First-principles data

Calculations on (100) cleavage through a layer of substitutional Zr on Cu sites in Cu (No. 225) (Γ_Zr = 3.92 nm⁻² (1 per 4 primitive 2D cells), cell charge q = 0, cleaved between atomic planes spaced by 1.79 Å) with r2SCAN meta-GGA yield a rigid-body separation energy E_sep at a crack opening of 2.2 Å of 3.156 J/m^2 and an unrelaxed cleavage energy at full separation of 3.514 J/m^2.